Si(100)-(2×1), with one Cl on each dimer atom, one impact of a neutral 25 eV Ar atom, incident along the normal, aimed at a point 0.1 Å from the middle of the widest gap between the top atoms, on a line that passes 1.90 Å from Si 1.2 Å below the top and 0.15 Å from Si 2.5 Å below the top, slab at 0 K, depths below the host's highest atom, negative above it; r²SCAN molecular dynamics (remark: the slab is thin for this impact; one trajectory, not a mean); depth of the impinging particle after 556 fs of simulation time 3.19 angstrom
clean (110)-oriented molybdenum surface, one impact of a neutral 5 eV Cl atom, impact along the surface normal, target point offset 0.1 Å from the highest Mo, initial lateral distances 0.10 Å to top Mo and 1.47 Å to subsurface Mo (2.1 Å deep), substrate temperature 0 K, depths referenced to the highest host atom, positive inward; r²SCAN molecular dynamics (remark: one trajectory, not a mean); depth of the impinging particle after 69.9 fs of simulation time -2.93 angstrom; depth of the impinging particle after 89.8 fs of simulation time -3.53 angstrom
graphite(0001), one impact of a neutral 42 eV Ar atom, incident along the normal, aimed at a point 0.1 Å from the middle of the widest gap between the top atoms, on a line that passes 1.32 Å from C at the top and 1.36 Å from C at the top, slab at 0 K, depths below the host's highest atom, negative above it; r²SCAN molecular dynamics (remark: one trajectory, not a mean); depth of the impinging particle after 0.9 fs of simulation time -3.17 angstrom; depth of the impinging particle after 5.5 fs of simulation time -2.52 angstrom; depth of the impinging particle after 10.1 fs of simulation time -1.87 angstrom; depth of the impinging particle after 15.2 fs of simulation time -1.23 angstrom; depth of the impinging particle after 17.7 fs of simulation time -0.99 angstrom; depth of the impinging particle after 24.9 fs of simulation time -0.55 angstrom
bare W(100), one impact of a neutral 15 eV He atom, incident along the normal, on a line that passes 1.65 Å from W at the top and 1.80 Å from W at the top, slab at 0 K, depths below the host's highest atom, negative above it; r²SCAN molecular dynamics (remark: one trajectory, not a mean); depth of the impinging particle after 16.2 fs of simulation time 0.47 angstrom; depth of the impinging particle after 18.8 fs of simulation time 0.26 angstrom; depth of the impinging particle after 25.7 fs of simulation time -0.97 angstrom; depth of the impinging particle after 28.4 fs of simulation time -1.60 angstrom; depth of the impinging particle after 31.1 fs of simulation time -2.23 angstrom; depth of the impinging particle after 36.2 fs of simulation time -3.48 angstrom
pristine (-111) facet of m-HfO2, one impact of a neutral 15 eV Ar atom, incident along the normal, aimed at a point 0.1 Å from the highest Hf atom, on a line that passes 1.69 Å from O at the top and 0.10 Å from Hf 0.9 Å below the top, slab at 0 K, depths below the host's highest atom, negative above it; r²SCAN molecular dynamics (remark: one trajectory, not a mean); depth of the impinging particle after 1.3 fs of simulation time -3.54 angstrom; depth of the impinging particle after 8.9 fs of simulation time -2.89 angstrom; depth of the impinging particle after 16.6 fs of simulation time -2.24 angstrom; depth of the impinging particle after 24.3 fs of simulation time -1.59 angstrom; depth of the impinging particle after 32.7 fs of simulation time -0.96 angstrom; depth of the impinging particle after 38.4 fs of simulation time -0.75 angstrom
bare Pt(111), one impact of a neutral 14.3 eV Xe atom, incident at 45° from the normal, on a line that passes 0.88 Å from Pt at the top and 1.29 Å from Pt at the top, slab at 0 K, depths below the host's highest atom, negative above it; r²SCAN molecular dynamics (remark: one trajectory, not a mean); depth of the impinging particle after 88.2 fs of simulation time -1.68 angstrom; depth of the impinging particle after 96.3 fs of simulation time -1.69 angstrom; depth of the impinging particle after 142.2 fs of simulation time -2.39 angstrom; depth of the impinging particle after 185.2 fs of simulation time -3.18 angstrom; depth of the impinging particle after 206.6 fs of simulation time -3.58 angstrom; depth of the impinging particle after 249.8 fs of simulation time -4.38 angstrom
clean (0001)-oriented ruthenium surface, one impact of a neutral 5 eV F atom, impact along the surface normal, target point offset 0.1 Å from the highest Ru, initial lateral distances 0.10 Å to top Ru and 1.48 Å to subsurface Ru (2.0 Å deep), substrate temperature 0 K, depths referenced to the highest host atom, positive inward; r²SCAN molecular dynamics (remark: one trajectory, not a mean); depth of the impinging particle after 1.1 fs of simulation time -2.96 angstrom; depth of the impinging particle after 8.3 fs of simulation time -2.33 angstrom; depth of the impinging particle after 15 fs of simulation time -1.70 angstrom; depth of the impinging particle after 20.7 fs of simulation time -1.37 angstrom; depth of the impinging particle after 27.4 fs of simulation time -1.70 angstrom; depth of the impinging particle after 36.7 fs of simulation time -2.32 angstrom